Formula & System & Theory & Remark & Energy of the uncleaved crystal above the bulk monoclinic phase (space group P21/c) [meV per cation] \\
\hline
a free-standing (101) film of 8 cation layers cut from polar orthorhombic (Pca21) ZrO2 & polar axis c, in-plane lattice relaxed, with areas as cut, bare, faces named by its polarization as cut & LDA on r2SCAN+rVV10 geometries & not checked against measurements & 40.1 \\
free-standing (112) slab of tetragonal (P42/nmc) Hf$_{0.5}$Zr$_{0.5}$O$_2$ with 8 cation layers & indexed with a = 3.6 Å, b = 3.6 Å, c = 5.2 Å, Hf and Zr on alternating planes, each surface with 3 × (2 F in place of one O) per 37 Å² & PBEsol on r2SCAN+rVV10 geometries & not checked against measurements & 106.6 \\
free-standing (100) slab of tetragonal (P42/nmc) HfO$_2$ with 6 cation layers & 3.6 x 3.6 x 5.2 Å reference cell for hkl, uncovered surfaces & r2SCAN+rVV10 & not checked against measurements & 127.8 \\